Computed values

| Crystal | System | Functional | Remark | Result |
|---|---|---|---|---|
| S at the Σ13 (510)[001] symmetric tilt grain boundary in fcc Cu | most stable interstitial site that displaces no host atom, one solute atom per 0.98 nm² | r2SCAN | this method missed its lab check | solute binding energy relative to a substitutional site in bulk Cu, negative if bound -0.83 eV |
| Mo(110) surface with a 1/2 ML (2×1) oxygen overlayer in threefold sites | F atom (bonded to 3 Mo of the surface; one of 2 alike) of reacted ClF3 (split into Cl (on Mo) and 3 × F (on Mo)), at a coverage of 0.89/nm² | r²SCAN ΔSCF on r²SCAN+rVV10 geometries | its lab check passed, but had no case like this; other products may be lower | F 1s BE (vs. E_F, one-point calibration to experiment) 684.52 eV |
| substitutional La_Si near the interface of Si4O5N2 with an Si(001) substrate | interface 2, depth 1.5 Å into a-Si4O5N2, CN(N) = 1, CN(O) = 3 | HSE06 | one site in one model; this method missed its lab check | charge transition level above the Si VBM for 0 → -1, at the fixed geometry of the initial charge state 0.75 eV; relaxation energy after the vertical transition from charge 0 to -1 0.27 eV; configuration coordinate displacement ΔQ for the 0/-1 transition 2.6 amu^½ Å |
| reaction Ir(EtCp)* → Ir* + (EtCp)* on Ir(100) | - | harmonic transition-state theory on rev-vdW-DF2 | this method missed its lab check on barriers; DFT didn't follow the whole path | log10 of the forward rate constant in s⁻¹ at 200 °C -2.6; log10 of the forward rate constant in s⁻¹ at 300 °C 0.1; log10 of the forward rate constant in s⁻¹ at 400 °C 2.0; log10 of the backward rate constant in site⁻¹ s⁻¹ at 300 °C and unit coverages -0.2 |
| InP (F-43m) with Pb on 1.56% of the In sites (3.1×10²⁰ cm⁻³) | periodic array of neutral dopants, at the undoped r2SCAN+rVV10 lattice, no spin-orbit coupling | TASK on r²SCAN geometries | not checked against measurements | ratio of doped to pristine conduction band velocity where E_F would lie with one electron per dopant, corrected for the array's zone folding 0.99; Bloch spectral weight of the unfolded CB where E_F would lie if each dopant donated one electron 91 %; projection of the conduction band onto Pb atoms at the Fermi energy for one electron per dopant atom 0.3 %; pre-doping CB weight on the replaced atom at E_F for 1 e⁻ per dopant 0.8 % |
| orthorhombic (Pca2_1) Hf0.5Zr0.5O2(001) ferroelectric capacitor with Nb-terminated NbN(111) electrodes at zero bias | 8 cation layers, ordered alloy, rock-salt NbN strained to match the film, abrupt interfaces, single domain, polarization referenced to cubic fluorite | LDA on r²SCAN+rVV10 geometries | not checked against measurements; an electrode reconstructed; a band edge may be pinned at the Fermi level | electric field in the film perpendicular to the interfaces (positive in the polarisation direction) -2.3 MV/cm |
| bare Si(100) p(2x2) slab with tilted dimers | one impact of a neutral 50 eV Ar atom, incident at 55° from the normal, on a line that passes 1.52 Å from Si 0.7 Å below the top and 1.34 Å from Si 1.4 Å below the top, slab at 0 K, depths below the host's highest atom, negative above it | r²SCAN molecular dynamics | one trajectory, not a mean | potential energy change at 0.8 fs 0.01 eV; potential energy change at 5 fs 0.05 eV; potential energy change at 9.2 fs 0.10 eV; potential energy change at 13.4 fs 0.12 eV; potential energy change at 17.6 fs 0.12 eV; potential energy change at 21.8 fs 0.24 eV |
| 3C polytype of SiC (F-43m) with vanadium substituting for 6.25% of the silicon at a dopant density of 3.0×10²¹ cm⁻³ | ordered doping, neutral -42m-symmetry centers, lattice parameters constrained to undoped r2SCAN values, excluding spin-orbit coupling | TASK on r²SCAN geometries | not checked against measurements; another form is close in energy, and other methods may prefer it | total magnetic moment per dopant 1 Bohr magnetons; site-projected magnetic moment of V 1.09 Bohr magnetons; magnetic moment on the neighbours of V -0.16 Bohr magnetons |
| amorphous Ga-Zn oxide (Ga:Zn = 5:1) | O atom (bonded to 2 Ga and 1 Zn; 3.64 Å from the defect) at interstitial H (charge -1; as a hydroxyl; nearest metals Ga at 2.4 Å, Ga at 2.5 Å, Ga at 2.6 Å, Ga at 2.6 Å and Ga at 2.9 Å) | r2SCAN | not checked against measurements; a learned potential made the glass; metals trap two of the electrons; includes a lasting rearrangement of the glass; without the cell's charged background, about 0.2 eV higher per unit of positive charge; with the core hole its sign may differ | initial-state oxygen 1s core-electron binding energy minus its mean value in the film without defects -0.34 eV; O 1s BE shift (initial state only, same atom, defective minus pristine) -0.22 eV |
| sequential thermal exposure of Al/Sc-terminated Al3Sc(111) to Sc(N(CH3)2)3 and then Al(CH3)3 for Al3Sc ALD | doses: 10 Pa for 2 s then 100 Pa for 10 s, with 5 s purges | a mean-field microkinetic model on rev-vdW-DF2 (worse than guessing on published processes) | this model missed its lab check; growth from the precursor alone may be false; the model has no sink for the precursor's carbon, so any that stays limits growth; saturation is unsure, as dense layers rebuild the surface; no growth of Al3Sc, with solid C favoured; that may be false, as this functional puts deposition too far uphill | net areal density of Al atoms added per cycle at 300 °C 0.00 atoms/nm²; net areal density of Sc atoms added per cycle at 300 °C 0.00 atoms/nm² |
| Si-N bond breaking by acid hydrolysis (H3O⁺ in water, Si3N4 cluster model Si(NH2)3-NH2) | microsolvated by 4 extra waters, 1 mol/L etchant, associative route | ωB97M-V/C-PCM//B3LYP-D4 | this method missed its lab check | ΔG_PC relative to isolated reactants (T = 25 °C) -134.7 kJ/mol |
| O vacancy capturing one H in amorphous In-Mg-O (In:Mg = 5:1) | at E_F = E_CBM, against ½O2 and ½H2 | HSE06 (relaxed in HSE06) | a learned potential made the glass; not checked against measurements; only 6 of 12 sites gave a value; some of its traps are shallow in r2SCAN, and may ionise in a larger cell | formation energy standard deviation among defect sites, charge -1 0.82 eV |
| amorphous InGaZnO_x (In/Ga/Zn molar ratio 2/1/1) | O atom (bonded to 1 In and 2 Ga; 2.00 Å from the defect) at interstitial H (charge +1; as a hydroxyl; nearest metals Ga at 2.4 Å, Ga at 2.6 Å, Ga at 2.8 Å, In at 3.1 Å and Zn at 3.1 Å) | r2SCAN | not checked against measurements; a learned potential made the glass; without the cell's charged background, about 0.2 eV higher per unit of positive charge; with the core hole its sign may differ | initial-state oxygen 1s core-electron binding energy minus its mean value in the film without defects 0.02 eV; O 1s BE shift (initial state only, same atom, defective minus pristine) 0.22 eV |
| amorphous In-Zn-O with In:Zn = 1:1 | In atom (with a share of the trapped electrons; neighbours O at 2.16, 2.26, 2.27, 2.29 and 2.29 Å; nearest metal Zn at 3.13 Å; 1.96 Å from the defect) at an O vacancy (charge 0; the missing O was bonded to 3 In; nearest metals In at 2.0 Å, In at 2.3 Å, In at 2.6 Å, Zn at 3.2 Å and Zn at 3.3 Å) | r2SCAN | not checked against measurements; a learned potential made the glass; it may ionize in a larger cell; with the core hole its sign may differ | initial-state indium 1s core-electron binding energy minus its mean value in the film without defects 0.35 eV; In 1s BE shift (initial state only, same atom, defective minus pristine) 0.53 eV |
| W_Sn-doped Zn2SnO4 (P4122) at 12.5% site fraction, 1.5×10²¹ W/cm³ | periodically repeated neutral dopants, lattice constants fixed at the undoped r2SCAN values, no SOC | TASK on r²SCAN geometries | not checked against measurements; other states lie between the host-like edges | theoretical gap between occupied and unoccupied bands of the doped supercell at the sampled k-points 0.092 eV |
| 6-cation-layer rutile (P42/mnm) TiO2(110) slab in vacuum | 2×1 cell, bare, 2 Al_Ti + 1 V_O per 38 Å² cell, dopants in the second cation layer | PBEsol on r²SCAN+rVV10 geometries | not checked against measurements | solution energy (taking up corundum and giving off rutile TiO2) 0.944 eV per Al; change in vacuum-level discontinuity on dopant incorporation (surface near the dopants minus remote surface) 0.50 eV |